Simulation summary

Compound, Case, Functional, Remark, Infrared band strength per cell for out-of-plane polarisation [km/mol]
amorphous SiO2 with 4.1 OH per nm², "band of the twist of CH2 bonded to C and N (mixed with the wag of CH2 bonded to C and N; one mode per cell) at the reacting site after the step (O)2Hf(NEtMe)2* + H2O → (O)2Hf(NEtMe)(OH)* + HNEtMe (earlier: Hf(NEtMe)4 binds at O-H and loses NEtMe as HNEtMe, then the grafted group loses NEtMe as HNEtMe to another O-H), 1.5 nm² cell", r²SCAN+rVV10, "not checked against measurements; one small patch, and a learned potential made the glass; the product may have lower forms", 2.3